Compound, Symmetry, System, Functional, Remark, Result
full-Heusler SnPd2Lu, -, applied [001]–[110] shear of +0.75%, DFT-HSE06, -, density of states within about 0.2 eV of the Fermi energy 0.345 states/eV per atom; average Fermi velocity 7.318 10⁵ m/s; strain energy 0.048 meV/atom; shear stress τ 0.240 GPa
CoNbSi, P4/nmm, -, DFT-HSE06, -, density of states within about 0.2 eV of the Fermi energy 0.327 states/eV per atom; VRH shear modulus G 139.7 GPa; Hill-averaged Young's modulus 350.2 GPa; single-crystal elastic constant C11 391.8 GPa; single-crystal elastic constant C12 161.9 GPa; single-crystal elastic constant C13 146.2 GPa
CoAu5, Cmmm, -, r2SCAN-L, not the ground state, density of states within about 0.2 eV of the Fermi energy 0.334 states/eV per atom; spin polarization ratio near the Fermi energy -17.84 %; largest on-site spin moment 1.923 μ_B
alpha-PtTi, -, -1% equibiaxial strain in (001), DFT-PBEsol, -, density of states within about 0.2 eV of the Fermi energy 0.953 states/eV per atom; average Fermi velocity 3.538 10⁵ m/s; strain energy 3.886 meV/atom; mean in-plane stress σ_∥ (positive = tensile) -4.297 GPa
WH, P63/mmc, -4.5% equibiaxial strain in (0001), TASK, -, density of states within about 0.2 eV of the Fermi energy 0.394 states/eV per atom; average Fermi velocity 5.283 10⁵ m/s
MnZnSn, P4/nmm, on the lattice of MnZnGe, DFT-PBEsol, -, density of states within about 0.2 eV of the Fermi energy 0.457 states/eV per atom; spin polarization ratio near the Fermi energy -18.73 %; largest on-site spin moment 2.022 μ_B
A15 Nb3Ge, Pm-3n, "ε_[001] = +1.5%, uniaxial", WC, -, density of states within about 0.2 eV of the Fermi energy 1.324 states/eV per atom; uniaxial stress (tension positive) 2.579 GPa
AlTi2N, P63/mmc, -, r2SCAN+D3(BJ), -, density of states within about 0.2 eV of the Fermi energy 0.445 states/eV per atom
Pt2RhTi3, P4/mmm, -, WC, -, density of states within about 0.2 eV of the Fermi energy 1.102 states/eV per atom
Ga4Sb3As, P3m1, -, r2SCAN+D4, -, density of states within about 0.2 eV of the Fermi energy 0.027 states/eV per atom
Zr4AlGe, I422, -, DFT (LDA), -, density of states within about 0.2 eV of the Fermi energy 0.778 states/eV per atom
YAu2Ga3, P6/mmm, on the lattice of YRh2Ga3, optB88-vdW, -, density of states within about 0.2 eV of the Fermi energy 0.283 states/eV per atom
PdScP, P-62m, -, DFT-r2SCAN, -, density of states within about 0.2 eV of the Fermi energy 0.145 states/eV per atom
TaRh2B4, Immm, -, DFT-r2SCAN, -, density of states within about 0.2 eV of the Fermi energy 0.209 states/eV per atom
GaZr2P, R-3m, -, BLYP, -, density of states within about 0.2 eV of the Fermi energy 0.330 states/eV per atom; average Fermi velocity 3.376 10⁵ m/s
Pd2NbCd, P4/mmm, -, DFT-PBEsol, -, density of states within about 0.2 eV of the Fermi energy 0.490 states/eV per atom; average Fermi velocity 5.409 10⁵ m/s; VRH shear modulus G 67.86 GPa; Hill-averaged Young's modulus 179.5 GPa; single-crystal elastic constant C11 286.5 GPa; single-crystal elastic constant C12 88.68 GPa